Simulation summary

With HSE06 (partly with r2SCAN force constants) + T-matrix and Boltzmann transport, we obtain for Ca replacing Si in 4H-SiC (space group P6₃mc) (4H polytype, quasi-cubic (k) Si site, charge -2, no free-carrier scattering, 1e20 defects/cm³, averaged over directions) (remark: the same calculation in r2SCAN missed its lab check on dopants that give free carriers; the defect's scattering is probably a little low; from a small supercell, whose images affect the defect strongly) a lattice thermal conductivity at 300 K (with only the defect's force-constant change) of 204 W/(m K).